First-principles data

Compound	Symmetry	System	Functional	Remark	Result
Al (aluminum)	Fm3̄m, no. 225	Ti_Al-H_i pair, 108-site supercell, pair separation 4.32 Å, 1 common host neighbor, H coordinated by 4 Al	RPBE on rescaled r²SCAN geometries	not checked against measurements; may not be converged with the k-mesh	pair binding energy (positive when binding is favorable) -0.018 eV
HfSiO₄ (hafnium silicate)	I4₁/amd, no. 141	complex formed by a P dopant on a Si site and a Si antisite on the Hf site, charge 0, spin 1/2, about C1 symmetry, nucleus: O with 1 Si at 1.59 Å and 1 Hf at 2.07 Å, 2.33 Å from the atom with the most spin	HSE	-	oxygen-17 hyperfine interaction tensor eigenvalue closest to zero -16.4 MHz; oxygen-17 hyperfine interaction tensor eigenvalue with the middle absolute value -16.4 MHz; ¹⁷O principal hyperfine coupling constant (largest in magnitude) -30.6 MHz; A_iso^core(¹⁷O) 3.25 MHz
the gas-phase dissociative ionization e⁻ + Hf(OMe)4(OMe2) → Hf(OMe)3(OMe2) + OCH3⁺ (rearranged) + 2 e⁻	-	-	ωB97M-V//ωB97X-D3(BJ)	not checked against measurements	thermochemical reaction threshold ΔE(0 K) 12.32 eV
Ga-O bond cleavage by HCl in aqueous solution in Ga(OH)₂(H₂O)-OIn(OH)₂(H₂O) (a cluster model for In, Ga, Zn or Sn oxides such as IGZO or ITO)	-	1 M pre-complexed etchant, +3 explicit H2O, new metal-ligand bond forms first	ωB97M-V/C-PCM//B3LYP-D4	this method missed its lab check; includes the metal's uptake of water; the metal may hold too few waters; forms with a further bridge, which can be much lower, were left out	ΔG_PC relative to isolated reactants (T = 25 °C) -99.3 kJ/mol
CuAl₂ (copper dialuminide)	I4/mcm, no. 140	Sb dopant on a Cu site, Δμ_i ≤ 0 and vacancy E_f ≥ 0 as the only bounds on the rich limits, no limits from other compounds	r²SCAN	not checked against measurements	solution energy of Sb under Cu-rich conditions, relative to bulk Sb 2.57 eV; solution energy of Sb under Al-rich conditions, relative to bulk Sb 2.09 eV
RuTi	Pm-3m	Ge migration by the vacancy mechanism, on Ti's site, paired with a vacancy of Ti, rich limits set by the pure elements or spontaneous vacancies, ignoring other compounds	RPBE on r²SCAN geometries	the same calculation in r2SCAN missed its lab check; an upper bound; diffusion in real samples may be far faster	Q with thermal equilibrium vacancies (Ru-rich limit) 4.39 eV; Q with thermal equilibrium vacancies (Ti-rich limit) 5.87 eV
InGaZnO₄ (IGZO)	P2/m, no. 10	complex formed by a Sn dopant on a Ga site and a Ga vacancy, ordered cations, spin moment of 1 μB in the -1 charge state and 0 μB in the -2 charge state	DD-r²SCAN + one-dimensional multiphonon theory with HSE06 coupling	one charge is never the lowest (negative U); such values missed their lab check badly, and real capture can be far faster	direct non-radiative multiphonon capture cross-section for electrons at 300 K, defect initially in charge state -1 2.7e-19 cm²
wurtzite gallium nitride	P6₃mc, no. 186	complex formed by a B dopant on a Ga site and a Sc dopant on a Ga site, charge +1, spin 1/2, about Cs symmetry, nucleus: N with 3 Ga at 1.94 to 1.96 Å, with the most spin	HSE	-	p-projected spin magnetization within the atom's PAW sphere 0.530 electrons